freestanding 2H-phase WSe2 monolayer with one W atom replaced by Ti under 2% in-plane biaxial tension / r2SCAN+rVV10 (remark: a lower bound, as the guest's own compounds aren't counted; not checked against measurements) / E_f(q = 0), W-rich, μ_Ti = μ(hcp Ti) -1.12 eV / E_f(q = 0), Se-rich, μ_Ti = μ(hcp Ti) -2.71 eV
B_i (within the layer) in free-standing single-layer InSe / HSE06 (remark: the same atoms are lower as another defect; not checked against measurements) / charge-neutral formation energy, α-B reference 3.86 eV
single Cs atom adsorbed on a suspended h-BN monolayer / r2SCAN+rVV10 (remark: the electrons may not be bound; not checked against measurements) / neutral defect formation energy referenced to bcc Cs 0.52 eV
Mo-substitutional La in freestanding ML 2H-MoTe2 / r2SCAN+rVV10 (remark: a lower bound, as the guest's own compounds aren't counted; not checked against measurements) / formation energy when neutral (Mo-rich, with La from double-hcp La) -0.21 eV / formation energy when neutral (Te-rich, with La from double-hcp La) -0.87 eV
Sc_Hf defect in a free-standing 1T-HfS2 monolayer / r2SCAN+rVV10 (remark: depends on the cell's size; a lower bound, as the guest's own compounds aren't counted; not checked against measurements) / E_f(q = 0), Hf-rich, μ_Sc = μ(hcp Sc) 0.70 eV / E_f(q = 0), S-rich, μ_Sc = μ(hcp Sc) -4.51 eV
molybdenum adatom on a single layer of MoSi2N4 in vacuum, with no substrate / r2SCAN+rVV10 (remark: not checked against measurements) / neutral defect formation energy referenced to bcc Mo 5.72 eV
adsorbed F atom on suspended monolayer GeSe with the puckered, black-phosphorus-like structure / r2SCAN+rVV10 (remark: not checked against measurements) / E^f[D^0] with F2(g) as the reservoir -2.55 eV
F on S's site in free-standing monolayer MoS2 (2H) under 4% biaxial tension / HSE06 (remark: a lower bound, as the guest's own compounds aren't counted; not checked against measurements) / E_f (q = 0, Mo-rich, μ_F from F2 gas) -1.71 eV / E_f (q = 0, S-rich, μ_F from F2 gas) -0.33 eV
Si_i (within the layer) in free-standing single-layer WSi2N4 / r2SCAN+rVV10 (remark: the same atoms are lower as another defect; not checked against measurements) / formation energy when neutral (from diamond-structure Si) 8.77 eV
titanium occupying one tungsten site in a single layer of 2H-WS2 in vacuum with both in-plane lattice constants reduced by 2% / rev-vdW-DF2 (remark: a lower bound, as the guest's own compounds aren't counted; not checked against measurements) / E_f(q = 0), W-rich, μ_Ti = μ(hcp Ti) -0.06 eV / E_f(q = 0), S-rich, μ_Ti = μ(hcp Ti) -2.51 eV
Os at the Pd site of monolayer PdSe2 in the pentagonal phase (free-standing) / HSE06 (remark: a hybrid suits the metal reservoir poorly; a lower bound, as the guest's own compounds aren't counted; not checked against measurements) / E_f(q = 0), Se-rich, μ_Os = μ(hcp Os) 1.52 eV / E_f(q = 0), Pd-rich, μ_Os = μ(hcp Os) 2.82 eV
free-standing GaSe monolayer with Sb at the Se site / HSE06 (remark: a lower bound, as the guest's own compounds aren't counted; not checked against measurements) / neutral defect formation energy under Ga-rich conditions, with μ_Sb referenced to solid Sb 0.96 eV / neutral defect formation energy under Se-rich conditions, with μ_Sb referenced to solid Sb 2.38 eV
an adatom of In on free-standing monolayer 1T-HfSe2 / rev-vdW-DF2 (remark: depends on the cell's size; not checked against measurements) / neutral-state formation energy with the In chemical potential set to elemental solid In 0.16 eV